First-principles data

formula & case & functional & remark & initial-state O 1s binding energy relative to the average for oxygen in the defect-free film [eV] & ΔE$_{B}$(O 1s, initial state) with respect to the same site in the defect-free cell [eV] \\
\hline
amorphous InGaZnO4 of low density (5.53 g/cm³) & O atom (bonded to 1 In, 1 Ga and 1 Zn; 3.84 Å from the defect) at interstitial H (charge -1; as H on metal; nearest metals Zn at 1.7 Å, In at 1.9 Å, Zn at 3.0 Å, Ga at 3.3 Å and Ga at 3.5 Å) & r²SCAN & not checked against measurements; a learned potential made the glass; usually not the lowest form at this charge; without the cell's charged background, about 0.2 eV higher per unit of positive charge; with the core hole its sign may differ & -0.36 & 0.01 \\